Simulation summary

When a sheet of Hf2TiSnS8 (Cm) (2 layers) is calculated with PBE+D3(BJ), the energy of cleavage is 0.41 J/m².
When a two-dimensional structure of ordered MoS₁.₅Se₀.₅ (Pm, No. 6) (1-layer) is calculated with SevenNet-l3i5+D3(BJ) (machine-learned potential), the energy of cleavage is 0.52 J/m².